Computed values

Calculations on Pd4GeSi3 (space group #6) with GGA-PBE (remark: doubtful: it includes the strain energy of another functional's geometry) yield a formation energy of -0.5 eV per atom.

Calculations on Au2PdInSn4 (space group #10) with r²SCAN yield a shortest distance from Pd to its first shell of neighbours of 2.713 Å and a longest distance from Pd to its first shell of neighbours of 2.795 Å.

With LDA, we obtain for In2BSb3 (space group #119) an elastic constant C33 of 94.45 GPa and an elastic constant C44 of 32.81 GPa.

With PET-MAD-S 1.6 (machine-learned potential), we obtain for Mg3Pb5S7Se (space group #160) a lowest optical phonon at the zone centre (negative if imaginary) of 26.13 cm⁻¹.

With MACE-MPA-0 (machine-learned potential), we obtain for PdNi7 (space group P2/m) a volume of 12 Å³ per atom.

With GGA-PBE, we obtain for PdAg5Sn2 (space group #25) (biaxially strained by +2% in the (100) plane) a longest distance from Pd to its first shell of neighbours of 3.094 Å and a strain normal to the (100) plane of -1.738 %.

With r²SCAN, we obtain for NiAs-type MnSe (space group P63/mmc) a largest spin moment on one atom of 4.320 μB.

Calculations on CoI2 (space group #164) with LDA (VWN) yield a magnetic moment of 0.3 μB per atom.

With PET-OMat-S (machine-learned potential), we obtain for Ba2TiSnO6 (space group #123) (biaxially strained by -0.8% in the (100) plane) a volume of 14 Å³ per atom.

With Stillinger-Weber (force field), we obtain for zinc blende ZnS (space group #216) (biaxially strained by -0.75% in the (110) plane) an energy relative to the unstrained cell of 0.705 meV/atom and a mean in-plane stress, positive in tension of -0.781 GPa.

With GGA-PBE, we obtain for B6AlSb7 (space group Cm) (-2.4% uniaxial strain along [100]) (remark: doubtful: the gap is so narrow that the bands may be crossed or inverted) a computed smallest direct gap of 0.221 eV.

Calculations on Ta2NbW2C5 (space group #12) with r²SCAN yield a density of states within about 0.2 eV of the Fermi level of 0.389 states/eV per atom.